{"compound": "free-standing h-BN monolayer with one H2S molecule on it and a four-atom pore (one N and its three neighbours removed) whose 6 edge atoms are replaced by O", "system": "at its physisorption site", "method": "HSE06-D3(BJ) on r2SCAN+rVV10 geometries", "calculated Eg at Γ (68-atom periodic sheet) [eV]": 5.33}